crystal	symmetry	case	method	formation energy from the elements [eV per atom]	expt.
Li₂AlB₂	R-3m	-	DFT-PBE	-0.11	-
CrO(OH)	Cmc2₁	-	r²SCAN+rVV10	-1.96	Cr2O3(H2O) (phase not stated): formation enthalpy = -360 kcal/mol (298 K)
Ti2NbGeC2	P63/mmc	-	DFT-PBEsol	-0.86	-
BaPdP2	Cmcm	-	DFT (r2SCAN)	-0.99	-
Ba₂HfO₄	I4/mmm	-	hybrid DFT (HSE06)	-3.23	-
Mg2Ir5BeB2	P4/mbm	-	DFT (r2SCAN)	-0.56	-
LiHF₂	R-3m	-	vdW-DF-cx	-2.35	formation enthalpy = -2.4416 eV/atom (298 K)
KYGe₄	R-3m	-	DFT-PBEsol	-0.40	-
ZrI₂	P6₃/mmc	-	r²SCAN+rVV10	-1.02	ZrI2 (phase not stated): formation enthalpy = -62 kcal/mol (298 K)
AgAu₂Zn	Fm-3m	-	DFT-PBEsol	-0.11	-
ordered Cs₀.₅Rb₀.₅Br₂.₅Cl₀.₅	P2₁/m	ISPIN = 1	r²SCAN+rVV10	-1.15	-
Ta₄NiBeH₂	I422	-	DFT (r2SCAN)	-0.24	-
Ac₃ThPbAs₃	Pm-3m	-	DFT (r2SCAN)	-1.34	-
NaMg₂TcN₄	Pmn2₁	-	DFT (r2SCAN)	-0.64	-
NaOs₂P₂	I4/mmm	-	DFT (r2SCAN)	-0.42	-
Mg₃PdAl₅	P-62m	-	DFT (r2SCAN)	-0.22	-